Calculated properties

Within GFN1-xTB (tight binding), Al5 As3 P2 (R3m, No. 160) is found to have a K0 of 68 GPa.

Within revPBE, Ag3 Br1 Cl2 (Immm, No. 71) is found to have a K0 of 30 GPa.

B20 RuSi was studied in r2SCAN meta-GGA, where its K0 equals 222 GPa.

C1 N1 Y2 (R-3m, No. 166) was studied in PET-OMat-S (machine-learned potential), where its K0 equals 131 GPa.

Al4 Ga1 P5 (R3m, No. 160) was studied in PET-OMat-S+D3(BJ) (machine-learned potential), where its K0 equals 87 GPa.

Co1 Fe3 Ni8 (Pmmm, No. 47) was studied in EAM (force field), where its K0 equals 160 GPa.

Al5 Cu1 Mo1 Ta1 (P4/mmm, No. 123) was studied in DFT (PBEsol), where its K0 equals 147 GPa.

Nb2 S6 Sn1 (P-3m1, No. 164) was studied in PBE+D3(BJ), where its K0 equals 46 GPa.

Ge2 Pb1 Si5 (R3m, No. 160) was studied in GFN1-xTB (tight binding), where its K0 equals 62 GPa.

Within SevenNet-0 (machine-learned potential), Al1 Ga1 In1 P3 (Cm, No. 8) is found to have a K0 of 73 GPa.

Cs2GeSnCl6 (P4/mmm) was studied in PET-OMAD-S (machine-learned potential), where its K0 equals 27 GPa.

Within SevenNet-l3i5 (machine-learned potential), V6FePd (Pm-3) is found to have a K0 of 195 GPa.